Computed values

formula  symmetry  functional  result
GaZr4Ge  P4/mcc, No. 124  r2SCAN meta-GGA  Ga quadrupolar coupling constant CQ (absolute value) 29.0 MHz; highest Ga NQR frequency 14.5 MHz; Vzz(Ge) 13.7 ×10²¹ V/m²; EFG asymmetry (Ge) 0.00; Ge quadrupolar coupling constant CQ (absolute value) 65.1 MHz; highest Ge NQR frequency 10.8 MHz
Sn3LaBa  Cmcm, No. 63  r2SCAN meta-GGA  La quadrupolar coupling constant CQ (absolute value) 13.1 MHz; highest La NQR frequency 2.78 MHz
BiZrHfP  P-6m2, No. 187  r2SCAN meta-GGA  Zr quadrupolar coupling constant CQ (absolute value) 6.12 MHz; highest Zr NQR frequency 1.84 MHz; Vzz(P) 0.15 ×10²¹ V/m²; EFG asymmetry (P) 0.00
CrScBr6  P-31c, No. 163  r²SCAN+U+rVV10  Cr quadrupolar coupling constant CQ (absolute value) 0.747 MHz; highest Cr NQR frequency 0.373 MHz; Vzz(Br) 20.7 ×10²¹ V/m²; EFG asymmetry (Br) 0.97; Br quadrupolar coupling constant CQ (absolute value) 155 MHz; highest Br NQR frequency 88.7 MHz